DFT results

CsLi₂P (Pmmn)
functional: QSGW with the vertex
vertex-corrected QSGW band gap: 2.11 eV
Eg^dir (QSGW + vertex): 2.11 eV

tetragonal rutile tin(IV) oxide
functional: QSGW with the vertex
vertex-corrected QSGW band gap: 4.10 eV
Eg^dir (QSGW + vertex): 4.10 eV
lab value: band gap 3.6 eV (tetragonal), band gap 3.7 eV (n-type)

Ba2ZnAs2 (Ibam)
functional: QSGW with the vertex
vertex-corrected QSGW band gap: 1.55 eV
Eg^dir (QSGW + vertex): 1.71 eV

ZnSnAsP (I2₁2₁2₁)
functional: QSGW with the vertex
vertex-corrected QSGW band gap: 1.25 eV
Eg^dir (QSGW + vertex): 1.25 eV

ordered Hg₀.₇₅Zn₀.₂₅Te (I-42m)
functional: QSGW with the vertex
vertex-corrected QSGW band gap: 0.75 eV
Eg^dir (QSGW + vertex): 0.75 eV

Cu₂HgSnSe₂S₂ (C2)
functional: QSGW with the vertex
vertex-corrected QSGW band gap: 0.66 eV
Eg^dir (QSGW + vertex): 0.66 eV

ordered Sr₀.₂Ca₀.₈O (C2/m)
functional: QSGW with the vertex
vertex-corrected QSGW band gap: 7.53 eV
Eg^dir (QSGW + vertex): 7.87 eV

CsK₂Au₃Sb₂ (R-3m)
functional: QSGW with the vertex
vertex-corrected QSGW band gap: 1.80 eV
Eg^dir (QSGW + vertex): 1.94 eV